Computed values

In7Sb3Te6 (F222) (wavelength: 850, thickness: 800, diameter: 10, bias: 2.8, gap: HSE06, bands: hse06) was studied in HSE06, with r2SCAN's spin-orbit correction, where its calculated band gap in the photodiode equals 0.62 eV.
Hf3O3N2 (Cmcm, orthorhombic) (wavelength: 248, thickness: 2000, diameter: 50, bias: 3, gap: HSE06, bands: semilocal, shift: 0.26) was studied in HSE06, with r2SCAN's spin-orbit correction and a shift set by hand (remark: with an input set by hand), where its calculated band gap in the photodiode equals 4.83 eV.
HgPbSe2 (P3m1, trigonal) (wavelength: 980, thickness: 1000, diameter: 20, bias: 1, gap: HSE06, bands: hse06) was studied in HSE06, with r2SCAN's spin-orbit correction, where its calculated band gap in the photodiode equals 0.88 eV.
Y2CS (R-3m) (wavelength: 850, thickness: 600, diameter: 5, bias: 1.2, gap: HSE06, bands: hse06) was studied in HSE06, with r2SCAN's spin-orbit correction, where its calculated band gap in the photodiode equals 0.43 eV.
Within HSE06, with r2SCAN's spin-orbit correction, ternary skutterudite Ge3Ir2Se3 (wavelength: 470, thickness: 500, diameter: 20, bias: 1.2, gap: HSE06, bands: semilocal) is found to have a calculated band gap in the photodiode of 1.44 eV.
Within HSE06, with r2SCAN's spin-orbit correction, ZrBi2O4F2 (P21/c, monoclinic) is found to have a calculated band gap in the photodiode of 3.99 eV.
Ga5P3Se3 (Pmc21, orthorhombic) (wavelength: 430, thickness: 400, diameter: 20, bias: 0.8, gap: HSE06, bands: semilocal) was studied in HSE06, with r2SCAN's spin-orbit correction, where its calculated band gap in the photodiode equals 2.06 eV.
HfSnO4 (Cmmm) was studied in HSE06, with r2SCAN's spin-orbit correction, where its calculated band gap in the photodiode equals 4.12 eV.
Within HSE06, with r2SCAN's spin-orbit correction, monoclinic HfO2 (P21/c) (wavelength: 213, thickness: 1200, diameter: 40, bias: 3, gap: HSE06, bands: hse06) is found to have a calculated band gap in the photodiode of 5.68 eV.
Within HSE06, with r2SCAN's spin-orbit correction, hexagonal Al2BaO4 (P63, hexagonal) (wavelength: 160, thickness: 2000, diameter: 50, bias: 3, gap: HSE06, bands: semilocal) is found to have a calculated band gap in the photodiode of 5.80 eV.
Within HSE06, with r2SCAN's spin-orbit correction, MgBa2H2O2 (I4/mmm, tetragonal) (wavelength: 248, thickness: 2000, diameter: 50, bias: 3, gap: HSE06, bands: semilocal) is found to have a calculated band gap in the photodiode of 4.32 eV.
SnBi2S4 (R-3m, rhombohedral) was studied in HSE06, with r2SCAN's spin-orbit correction, where its calculated band gap in the photodiode equals 0.39 eV.
Al3Ga5Zn4O16 (R-3m, rhombohedral) (wavelength: 213, thickness: 1000, diameter: 30, bias: 2, gap: G0W0, bands: semilocal) was studied in G₀W₀@r2SCAN, with r2SCAN's spin-orbit correction, where its calculated band gap in the photodiode equals 5.67 eV.
Within HSE06, without spin-orbit coupling, TiNF (Pmmn, orthorhombic) is found to have a calculated band gap in the photodiode of 1.71 eV.
Within HSE06, without spin-orbit coupling, KTmO2 (P63/mmc) (wavelength: 213, thickness: 1200, diameter: 40, bias: 3, gap: HSE06, bands: semilocal) (remark: 4f levels left out) is found to have a calculated band gap in the photodiode of 5.62 eV.
NaKSb2O6 (R-3, rhombohedral) (wavelength: 248, thickness: 2000, diameter: 50, bias: 3, gap: HSE06, bands: semilocal) was studied in HSE06, with r2SCAN's spin-orbit correction, where its calculated band gap in the photodiode equals 4.67 eV.